| Crystal | Symmetry | System | Theory | Strain energy [meV per atom] | ⟨σ_∥⟩ (tension positive) [GPa] |
|---|---|---|---|---|---|
| rhombohedral Li7NbO6 | R3, rhombohedral | +3% biaxial strain in the (10-10) plane, other dimensions held | PET-OMAD-S (machine-learned potential) | 10.88 | 5.908 |